Computed values

The (11-20) surface of CdZn4S5 (R3m) (3.8 Å film) was studied in PET-OMAD-S+D3(BJ) (machine-learned potential), where its surface energy equals 0.62 J m-2.
Within PBEsol, LiPt (P-6m2) is found to have a calculated band gap E_g of 0.00 eV.